HSE12s predicts that the scandium yttrium aluminum oxide ScY2AlO6 (C2/m) (on the lattice of ScIn2AlO6) has a calculated band gap of 6.18 eV.
DD-PBE0 predicts that MgZn4SSe4 (R3m) (at 3 GPa) has a calculated band gap of 2.85 eV.
HSE06 hybrid DFT gives ordered Mg0.2Zn0.8Se (I-4m2) (-1.5% biaxial strain in the (001) plane) a calculated band gap of 2.63 eV.
HSE06 hybrid DFT gives ordered Cd0.2Zn0.8S0.8Se0.2 (Imm2) a calculated band gap of 2.66 eV.